When rhombohedral aluminum silicide (Al<sub>6</sub>Si<sub>5</sub>) (R-3c, rhombohedral) (under 10 GPa) is calculated with SCAN, the m<sub>e</sub>* is 0.22 mₑ.
When monoclinic C<sub>4</sub>H<sub>12</sub>Cl<sub>2</sub>PtS<sub>2</sub> (P2<sub>1</sub>/c, monoclinic) (under 1.5 GPa) is calculated with rVV10 (remark: doubtful), the m<sub>e</sub>* is 1.38 mₑ.
We ran HSE06+D3(BJ) on monoclinic C<sub>9</sub>H<sub>9</sub>ClO<sub>3</sub> (P2<sub>1</sub>, monoclinic) (remark: doubtful) and found that its m<sub>e</sub>* is 7.41 mₑ.
When tetragonal rubidium magnesium lithium telluride (RbMgLiTe<sub>2</sub>) (I-4m2, tetragonal) is calculated with DFT (r2SCAN), the m<sub>e</sub>* is 0.23 mₑ.
When monoclinic silver cadmium chloride (Ag<sub>2</sub>CdCl<sub>4</sub>) (C2/m, monoclinic) is calculated with LMBJ, the m<sub>e</sub>* is 0.47 mₑ.
When rhombohedral sodium barium arsenide (Na<sub>4</sub>BaAs<sub>2</sub>) (R-3m, rhombohedral) (+1% biaxial strain parallel to (10-10)) is calculated with hybrid DFT (HSE06), the m<sub>e</sub>* is 0.12 mₑ.
When rhombohedral MoLi<sub>3</sub>O<sub>3</sub>Cl<sub>3</sub> (R3, rhombohedral) is calculated with DFT-PBEsol, the m<sub>e</sub>* is 3.77 mₑ.
We ran DFT-PBEsol on trigonal Mg<sub>5</sub>Hg<sub>3</sub>S<sub>7</sub>Se (P3m1, trigonal) and found that its m<sub>e</sub>* is 0.13 mₑ.